Calculated properties

optB88-vdW gives the (100) facet of Pd4Au2Cu5 (C2/m, #12) (6.4 Å slab) (remark: doubtful: it includes the strain energy of another functional's geometry) a surface energy of 1.84 J/m2.

r2SCAN+D3(BJ)-ATM gives the (10-11) facet of MgBe2N2 (P-3m1, #164) (13.6 Å slab) a surface energy of 1.46 J/m2.

PBEsol gives the (010) facet of In5AsSb4 (Cm, #8) (4.6 Å slab) a surface energy of 0.38 J/m2.

HSE06 gives the (110) facet of MnNi3Ga (C2/c, #15) (7.8 Å slab) (remark: doubtful: it includes the strain energy of another functional's geometry) a surface energy of 1.72 J/m2.

r²SCAN predicts that the (100) facet of Ag2AuVS4 (I-42m, #121) (5.5 Å slab) has a surface energy of 0.23 J/m2.

LDA gives the (110) surface of MgAuIn (F-43m) (11.4 Å film) (remark: doubtful: it includes the strain energy of another functional's geometry) a surface energy of 1.06 J/m2.

r²SCAN predicts that the (0001) surface of CoPt2Al4 (R-3m) (20.3 Å film) has a surface energy of 1.52 J/m2.

r2SCAN+SOC gives the (11-20) facet of ZrAuIn (P6_3mc, #186) (6.9 Å slab) (remark: doubtful: it includes the strain energy of another functional's geometry) a surface energy of 1.64 J/m2.